Simulation summary

1. tantalum tin selenide (Ta2Sn3Se10) (P-3m1): r²SCAN+D3(BJ) unit-cell edge length a 3.696 Å, c lattice constant 31.12 Å
2. rhombohedral polonium: PBEsol unit-cell edge length a 4.764 Å, c lattice constant 5.449 Å, calculated density 9.723 g/cm^3, mean NN distance 3.296 Å, min. internuclear distance 3.296 Å; vs experiment: a = 5.093, c = 4.927 Å (β (A10)), density 9.47 g/cm³ (β, rhombohedral, 348 K)
3. ordered In0.75Ga0.25P (Pmm2): r2SCAN unit-cell edge length a 4.088 Å, unit-cell edge length b 8.196 Å, c lattice constant 5.793 Å
4. silver thioarsenate (Pmn21), selenium-for-sulfur substitution (site 1 of 3), site fraction 1/16: HSE06 unit-cell edge length a 7.927 Å, unit-cell edge length b 7.028 Å, c lattice constant 6.677 Å, average bond length at the dopant site (4 nearest neighbors) 2.581 Å, volumetric strain based on volume per atom 0.808 %
5. ordered Mg0.2Cd0.8Se, (010) slab, thickness ≈ 9 Å, indexed as {110} in the underlying cubic cell: PBEsol unit-cell edge length a 10.48 Å, unit-cell edge length b 14.19 Å, mean NN distance 2.567 Å, vertical distance between the top and bottom atoms 6.870 Å
6. cobalt aluminum germanide (Co4Al3Ge) (Pmmm): r2SCAN unit-cell edge length a 2.854 Å, unit-cell edge length b 4.006 Å, c lattice constant 8.005 Å
7. tin zinc sulfide (SnZnS2) (P63mc): r²SCAN+rVV10 unit-cell edge length a 3.802 Å, c lattice constant 14.88 Å
8. CrTi3C2N2 (P4mm): PBEsol unit-cell edge length a 2.986 Å, c lattice constant 8.399 Å
9. scandium zirconium oxide (Sc3ZrO6) (P21/m), bromine-for-oxygen substitution (site 2 of 6), site fraction 1/24: r2SCAN unit-cell edge length a 8.764 Å, unit-cell edge length b 3.193 Å, c lattice constant 8.690 Å, average bond length at the dopant site (4 nearest neighbors) 2.554 Å, volumetric strain based on volume per atom 4.853 %
10. gold (Im-3m), substitutional tin, site fraction 1/54: r2SCAN unit-cell edge length a 3.282 Å, average bond length at the dopant site (8 nearest neighbors) 2.875 Å, volumetric strain based on volume per atom 0.498 %
11. Y2CSe (P63/mmc), antimony-for-selenium substitution, site fraction 1/8: r2SCAN unit-cell edge length a 3.769 Å, c lattice constant 13.40 Å, average bond length at the dopant site (6 nearest neighbors) 3.021 Å, volumetric strain based on volume per atom 1.311 %
12. Zr6AuGa (Pm-3), Al substituting for Ga, 1 in 4: r2SCAN unit-cell edge length a 5.500 Å, average bond length at the dopant site (12 nearest neighbors) 3.084 Å, volumetric strain based on volume per atom 0.230 %
13. AuCuAl (Ama2), Pd substituting for Au, 1 in 12: r2SCAN unit-cell edge length a 4.497 Å, unit-cell edge length b 4.630 Å, c lattice constant 8.235 Å, average bond length at the dopant site (12 nearest neighbors) 2.718 Å, volumetric strain based on volume per atom -0.538 %
14. cadmium iodide (CdI3) (C2), selenium-for-iodine substitution (site 2 of 4), site fraction 1/36: r2SCAN unit-cell edge length a 13.21 Å, unit-cell edge length b 6.904 Å, c lattice constant 9.412 Å, average bond length at the dopant site (2 nearest neighbors) 2.754 Å, volumetric strain based on volume per atom -0.611 %
15. yttrium palladium silicide (YPd7Si2) (I4/mmm): r2SCAN unit-cell edge length a 4.004 Å, c lattice constant 20.02 Å, calculated density 9.211 g/cm^3, mean NN distance 2.515 Å, min. internuclear distance 2.417 Å
16. γ′-TaCo3, tin-for-tantalum substitution, site fraction 1/8: r2SCAN unit-cell edge length a 3.608 Å, average bond length at the dopant site (12 nearest neighbors) 2.580 Å, volumetric strain based on volume per atom 0.592 %
17. InSn (Pmmn): PBEsol (remark: doubtful: the k-mesh, or the interpolation on it, may be too coarse) unit-cell edge length a 3.482 Å, unit-cell edge length b 4.454 Å, c lattice constant 6.713 Å
18. yttrium iridium nickel arsenide (Y2IrNi3As4) (P-4m2): r2SCAN unit-cell edge length a 4.174 Å, c lattice constant 9.398 Å
19. 3R-gallium(II) selenide, boron-for-gallium substitution (site 2 of 2), site fraction 1/14: HSE06+D3 unit-cell edge length a 3.719 Å, c lattice constant 24.38 Å, average bond length at the dopant site (4 nearest neighbors) 2.112 Å, volumetric strain based on volume per atom -3.514 %
20. rubidium potassium cadmium arsenide (RbKCd2As2) (P4mm): r2SCAN unit-cell edge length a 4.607 Å, c lattice constant 8.139 Å
21. platinum palladium arsenide (PtPd5As) (P4/mmm): r2SCAN unit-cell edge length a 3.954 Å, c lattice constant 7.034 Å, calculated density 12.11 g/cm^3, mean NN distance 2.571 Å, mean As–neighbor distance (8 nearest neighbors) 2.480 Å
22. MgSb4Te7 (P-3m1): r²SCAN+D3(BJ) unit-cell edge length a 4.276 Å, c lattice constant 24.03 Å
23. intermetallic LaYGa2 (P4/mmm): r2SCAN unit-cell edge length a 3.671 Å, c lattice constant 7.318 Å
24. InGa2B2P5 (R3m), germanium-for-phosphorus substitution (site 5 of 5), site fraction 1/15: r2SCAN unit-cell edge length a 3.639 Å, c lattice constant 46.43 Å, average distance from the dopant site to its nearest neighbor 2.032 Å, volumetric strain based on volume per atom 0.106 %